Computed values

V₂RhPt (Cmmm, No. 65) | DFT (r2SCAN) | logarithmic volume derivative of the magnetic moment: 7.02 | incompressibility K: 221 GPa
Rb₂UF₈ (Imm2, No. 44) | r2SCAN + SOC | valence-band spin splitting: 15 meV | valence-band spin-splitting coefficient α: 0.09 eV Å | SOC-induced conduction-band spin splitting: 10 meV